DFT results

wurtzite AlN in P6_3mc, No. 186, Y on the Al site, charge +1, spin 1/2, about Cs symmetry, nucleus: Al with 4 N at 1.85 to 1.91 Å, 1.91 Å from the atom with the most spin, mean of 2 alike | hybrid DFT (HSE06) (remark: the isotropic part lacks core polarization) | principal ²⁷Al hyperfine value (smallest in size): -25.0 MHz | principal ²⁷Al hyperfine value (middle in size): -27.0 MHz | principal ²⁷Al hyperfine value (largest in size): -27.5 MHz
theta-Al2O3 in C2/m, No. 12, Hf on the Al site paired with N on the O site, charge -1, spin 1/2, on the Al site with 6 O at a mean 1.93 Å and the O site with 4 Al at a mean 1.93 Å, about Cs symmetry, nucleus: Al with 4 O at 1.75 to 1.80 Å, 2.98 Å from the atom with the most spin, mean of 2 alike | hybrid DFT (HSE06) (remark: the isotropic part lacks core polarization) | principal ²⁷Al hyperfine value (smallest in size): 24.9 MHz | principal ²⁷Al hyperfine value (middle in size): 25.9 MHz | principal ²⁷Al hyperfine value (largest in size): 48.8 MHz